Simulation summary

Formula & Space group & Method & V/N [Å^3/atom] \\
\hline
AgCu$_{2}$Br$_{4}$ & P$\bar{4}$2m, #111 & GGA-PBEsol & 26 \\